DFT-HSE06 run on Be3Zn3S5Se (P3m1), +2% biaxial strain parallel to (0001) finished: calculated band gap = 3.30 eV
optPBE-vdW run on WHfSi2 (P21/m) finished: calculated band gap = 0.00 eV
DFT-HSE06 run on Mg6IrAg2 (P-3m1), on the lattice of Mg6IrRh2 finished: calculated band gap = 0.00 eV
HISS run on TiNb5 (Cmmm), at p = 7.5 GPa finished: calculated band gap = 0.00 eV
r2SCAN0 run on In2SeS (Cm) finished: calculated band gap = 2.73 eV
DFT (LDA) run on FeAlGe (P4/nmm), sheared by +2.25% between the [110] and [001] axes finished: calculated band gap = 0.00 eV
DFT (LDA) run on Sc5Co4Ni (P4/mmm) finished: calculated band gap = 0.00 eV
DFT-HSE06 run on Ga3BP4 (P-4m2) finished: calculated band gap = 1.35 eV
r2SCANh run on ordered Cd0.75Hg0.25S0.25Te0.75 (Pm), at p = 1.5 GPa finished: calculated band gap = 1.09 eV
GW (G₀W₀@PBEsol) run on tetragonal scheelite BVO (I41/a) finished: calculated band gap = 3.55 eV
HSE06+D3(BJ) run on HfZrSnS6 (Cm), +1% biaxial strain parallel to (001) finished: calculated band gap = 1.20 eV
AM05 run on CaTl2I4 (C2/m), -2.4% uniaxial strain along [010] finished: calculated band gap = 2.40 eV
DFT-HSE06 run on WAlO4 (C2/m) finished: calculated band gap = 2.36 eV
r2SCANh run on Cu2ZnSnS3Se (P1), under uniaxial strain of -1% in the [010] direction finished: calculated band gap = 1.03 eV
PBE0 run on BSi2As (I-42d), (001) plane strained biaxially by +1.5%, remaining dimensions unchanged finished: calculated band gap = 1.30 eV
DFT (LDA) run on ordered Hf0.5Zr0.5O2 (P-4m2), sheared by +3% between the [001] and [110] axes finished: calculated band gap = 4.18 eV
DFT-r2SCAN run on SrCd2GeSi (Fmm2) finished: calculated band gap = 0.00 eV
DSH run on AgP2 (silver diphosphide) (P21/c) finished: calculated band gap = 1.21 eV
r2SCAN0 run on CaAl2Si2-type BaMg2As2 (P-3m1) finished: calculated band gap = 2.56 eV
r2SCAN+rVV10 run on TiSnS4 (P3m1), -3% biaxial strain in the (0001) plane, other dimensions held finished: calculated band gap = 0.38 eV
DFT-PBEsol run on Ir3Sn2Pb (R32) finished: calculated band gap = 0.00 eV
DFT-PBEsol run on TaZrCN (P63mc) finished: calculated band gap = 0.00 eV
evGW@r2SCAN run on RbIn2ClBr2 (I4/mmm) finished: calculated band gap = 3.25 eV
DFT-r2SCAN run on Na2SnZrSeS3 (Pm) finished: calculated band gap = 0.00 eV